Simulation summary

crystal  symmetry  case  functional  remark  result
HgZn3SeTe3  R3m  -  r²SCANh  -  calculated energy band gap 0.79 eV
AlIn₄PSb₄  R3m  -  PBEsol  -  lowest optical phonon frequency at Γ (imaginary shown as negative) 26.49 cm^-1
GaInPSb  R3m  +1.2% uniaxial strain along [0001]  r2SCAN  -  volume per atom 27.6 Å3/atom
ISeY  Pmmn  -3% biaxial strain in the (001) plane  r²SCAN+D3(BJ)  without LO-TO splitting  ω_max(Γ) 238 cm^-1